Crystal & Space group & Case & Method & Remark & Isotropic ⁹¹Zr hyperfine coupling a [MHz] \\
\hline
monoclinic ZrO₂ & P2₁/c & calcium on the zirconium site paired with chlorine on the oxygen site (Ca_Zr–Cl_O), charge 0, spin 1/2, on the O site with 3 Zr at a mean 2.09 Å, about C1 symmetry, nucleus: Zr with 7 O at 2.07 to 2.29 Å and 1 Cl at 2.87 Å, 2.13 Å from the atom with the most spin & r²SCAN on HSE06 geometries & this charge is never the stable one; the isotropic part is numerically unsure by about 3 MHz; the isotropic part lacks core polarization; in a test radical the isotropic part was over 25% off the all-electron value & 6.70 \\